## CaClO₆Tl (P312)
DFT-PBEsol results
remark: doubtful
hole mass (harmonic mean over directions): 4.800 m_e

## D022 VPt3 (I4/mmm)
BEEF-vdW results
density of states within about 0.2 eV of the Fermi level: 0.934 states/eV per atom
mean Fermi velocity: 3.088 10⁵ m/s
spin polarisation near the Fermi level: 36.33 %
largest spin moment on one atom: 0.815 μB
measured: VPt3 (phase not stated): ordered moment 1 μB (for V, 1.7 K, atomically ordered)

## TiAlSe (P4/nmm)
MACE-MPA-0 (machine-learned potential) results
lowest optical phonon at the zone centre (negative if imaginary): 121.8 cm⁻¹

## AlAsSnSe (P3m1)
rSCAN results
calculated band gap: 1.0 eV

## CoLaSr (Cmcm)
DFT-PBEsol results
remark: doubtful: the average over energy may be far from the value at the Fermi level itself, and can even change the other way
density of states within about 0.2 eV of the Fermi level: 0.972 states/eV per atom

## Au₂CuSnSr (I4̄m2)
DFT-r2SCAN results
resistivity times mean free path, ρλ (along c): 23.77 10⁻¹⁶ Ω m²

## HfPd₆Sn (Fm3̄m)
DFT-r2SCAN results
bulk modulus: 184 GPa

## CaSn₃Te₄ (Pm3̄m)
SG4 results
bulk modulus: 48 GPa

## Ca2IrCuN2 (Pmmm)
DFT-HSE06 results
calculated band gap: 0.0 eV

## AgSe₂Y (P4̄2₁m)
DFT-PBEsol results
bulk modulus: 58 GPa

## Ta₄Ti (R3̄m), (0001)-plane biaxial strain: -3.6%
EAM (force field) results
lowest optical phonon at the zone centre (negative if imaginary): 104.4 cm⁻¹

## Br₆Li₂Re (R3̄)
DFT-PBEsol results
remark: not the ground state
largest spin moment on one atom: 2.539 μB